InP (F-43m), ordered alloy with C on 1 of 8 P sites, neutral In8P7C cell of symmetry F-43m, in tension along [111], other stresses relaxed | HSE06 on r2SCAN geometries (remark: not checked against measurements; a rough estimate, from a coarse k-mesh; earlier instabilities weren't tested) | theoretical tensile strength (estimated at the strain of the r2SCAN stress peak): 12.0 GPa
AlN (P63mc, no. 186), ordered substitutional alloy with Ga occupying 1/4 of the Al sites, wurtzite, charge-neutral Al3GaN4 supercell, space group P3m1, Ga occupying entire (0001) planes, uniaxial tension along [0001], other stress components relaxed | r2SCAN (remark: not checked against measurements; earlier instabilities weren't tested) | ideal tensile strength (ITS, first local maximum in true stress): 40.4 GPa | ε_eng at peak tensile stress: 15 % | solute-induced relative change in the host's ideal strength in tension: -5.5 %
GaAs (F-43m, no. 216), ordered substitutional alloy with S occupying 1/8 of the As sites, neutral Ga8As7S supercell, space group F-43m, uniaxial tension along [111], all other stress components relaxed | PBEsol (remark: not checked against measurements; earlier instabilities weren't tested) | ideal tensile strength (ITS, first local maximum in true stress): 9.50 GPa | ε_eng at peak tensile stress: 12.5 % | solute-induced relative change in the host's ideal strength in tension: -26.1 %
Si (Fd-3m, no. 227), under [210] uniaxial tensile stress | PBEsol (remark: the same calculation in r2SCAN missed its lab check) | ideal tensile strength (ITS, first local maximum in true stress): 17.5 GPa
C (Fd-3m, no. 227), [100] tensile test at a constant confining pressure of 4 GPa, other stresses relaxed, stress and strain measured from the hydrostatically compressed state | RPBE (remark: not checked against measurements; in r2SCAN an instability sets in before the peak) | ideal tensile strength (ITS, first local maximum in true stress): 204.5 GPa | ε_eng at peak tensile stress: 37.5 %
interstitial N at the Σ3 (111)[1-10] symmetric tilt grain boundary in bcc Mo, one N atom per 0.17 nm² of boundary, pulled along its normal at 0 K with the lateral lattice held, 30-site bicrystal 4.5 Å across at its narrowest with boundaries 14 Å apart | PBEsol (remark: not checked against measurements; a rearranged structure's, as it gave way in part first, so it may depend much on the loading steps; usually a few % past an instability) | ideal tensile strength σ_max (peak normal stress): 37.1 GPa
SiO2 (P3121, no. 152), low-quartz structure, tension ∥ [0001], all other σ_ij = 0 | HSE06 on r2SCAN geometries (remark: the same calculation in r2SCAN missed its lab check; in r2SCAN an instability sets in before the peak) | theoretical tensile strength (estimated at the strain of the r2SCAN stress peak): 84.8 GPa
Al (Fm-3m, no. 225), [111] tensile test at a constant confining pressure of 4 GPa, other stresses relaxed, stress and strain measured from the hydrostatically compressed state | RPBE (remark: not checked against measurements; in r2SCAN an instability sets in before the peak) | ideal tensile strength (ITS, first local maximum in true stress): 14.1 GPa | ε_eng at peak tensile stress: 32.5 %